Calculated properties

Q: What does r²SCAN give for Y$_{4}$Mg$_{3}$Bi (space group R$\bar{3}$m, #166)?
A: The mean net atomic charge of Y from Bader analysis is 1.07 e, the mean net atomic charge of Mg from Bader analysis is -0.73 e and the mean net atomic charge of Bi from Bader analysis is -2.10 e.

Q: What does r²SCAN give for La$_{2}$In$_{3}$Si$_{2}$ (space group C2/m, #12)?
A: The mean net atomic charge of La from Bader analysis is 1.33 e, the mean net atomic charge of In from Bader analysis is -0.24 e and the mean net atomic charge of Si from Bader analysis is -0.98 e.

Q: What does r²SCAN give for CaGe$_{2}$O$_{5}$ (space group P$\bar{1}$, #2)?
A: The mean net atomic charge of Ca from Bader analysis is 1.63 e, the mean net atomic charge of Ge from Bader analysis is 2.52 e and the mean net atomic charge of O from Bader analysis is -1.34 e.

Q: What does r²SCAN give for Ti2Fe2CoIrAl2 (space group P-4m2)?
A: The mean net atomic charge of Ti from Bader analysis is 1.43 e, the mean net atomic charge of Fe from Bader analysis is -1.02 e, the mean net atomic charge of Co from Bader analysis is -1.76 e, the mean net atomic charge of Ir from Bader analysis is -2.89 e and the mean net atomic charge of Al from Bader analysis is 1.91 e.